monoclinic Y6PAs5 in No. 12, Zr_Y (site 1 of 2), substitution level 1/18; r2SCAN+SOC (remark: doubtful: it includes the strain energy of another functional's geometry); substitution energy 1.02 eV
tetragonal GaLaSrO4 in No. 107, (100) surface plane, 3.8-Å-thick slab; r²SCAN; surface energy 1.03 J/m²
LuPO4 in I41/a, (001) surface, 8.2 Å film; r²SCAN; electron affinity 1.95 eV
monoclinic OsRb2F2Br4 in No. 12, O_F, substitution level 1/8; r²SCAN; substitution energy 1.59 eV
trigonal In2Hf6N in No. 164, (0001) surface plane, 10.2-Å-thick slab; HISS; density of states within about 0.2 eV of the Fermi level 0.716 states/eV per atom
monoclinic IrV11 in No. 12, v_V× (site 1 of 5), V-rich case, periodic cell with 24 atoms; r²SCAN; formation energy 2.73 eV
monoclinic Hg3S2Te in No. 9; HSEsol; calculated band gap 0.00 eV
Ni2CuIn2, (11-20) film, about 8 Å thick (on the ordered crystal's own axes), with Ag for the outermost In; HISS; work function 4.36 eV
LiNbO3-type ZnGeO3 in No. 161, Re_Ge, substitution level 1/8; LDA (remark: doubtful: it includes the strain energy of another functional's geometry); substitution energy 1.65 eV
ZrSnSe4 in P2/m, sheet, 2 layers; r2SCAN+rVV10; calculated band gap 0.00 eV
tetragonal Au4VHf in No. 123; PBEsol+DMFT; largest lasting moment of a d shell in the paramagnet 2.590 μB; largest instantaneous moment of a d shell 2.975 μB
monoclinic Zr5N5O2 in No. 12, V_Zr× (next to 4 N and 2 O), 36-atom supercell, referenced to the pure elements; HSE06 (remark: doubtful: it includes the strain energy of another functional's geometry); formation energy 7.49 eV
tetragonal ordered TiIn0.5Al0.5 in No. 123, Nb_Ti, substitution level 1/16; optPBE-vdW (remark: doubtful: it includes the strain energy of another functional's geometry); substitution energy 0.24 eV
Sr3ScTa2O9 in P-3m1, Ba substituting for Sr (site 2 of 2), 1 in 6; r²SCAN; substitution energy -0.06 eV
cubic ordered W0.25Mo0.75 in No. 223; BEEF-vdW; density of states within about 0.4 eV of the Fermi level 0.630 states/eV per atom
rhombohedral La2MgSiO6 in No. 148; DSH; calculated widest gap near the Fermi level 6.522 eV; calculated gap between filled and empty levels 6.522 eV